1. SrLa22ThOTe47 in P1, #1: r2SCAN meta-GGA density 6.63 g/cm³, energy above competing phases 47 meV/atom, cohesive energy 4.45 eV/atom